{"compound": "CaPb", "space_group": "P4/mmm", "method": "LDA", "calculated energy band gap [eV]": 0.00}
{"compound": "tetragonal TaO₂H", "space_group": "P4/mmm", "system": "cell parameters taken from TaO₂F", "method": "r2SCAN", "calculated energy band gap [eV]": 1.65}
{"compound": "tetragonal MgKAs", "space_group": "P4/nmm", "method": "HSE06", "calculated minimum direct band gap [eV]": 2.087}
{"compound": "orthorhombic NiPtPdFe", "space_group": "Pmmm", "method": "PET-OMat-S (machine-learned potential)", "modulus of rigidity (Hill average) [GPa]": 84.57, "Young's modulus (Voigt–Reuss–Hill average) [GPa]": 210.9}